Calculated properties

ordered Sr0.25Ca0.75AuP in C2/m, No. 12 was studied in PET-OMat-S (machine-learned potential), where its V/N equals 22 Å³ per atom.

Within PET-MAD-S 1.6 (machine-learned potential), Ge3Se2Te in C2/c is found to have a V/N of 24 Å³ per atom.

YAg5Ba2Se5S in Cm, No. 8 was studied in BEEF-vdW, where its V/N equals 27 Å³ per atom.

Within PBEsol, FeTi4 in I4/m, No. 87 (P = 12 GPa) is found to have a V/N of 14 Å³ per atom.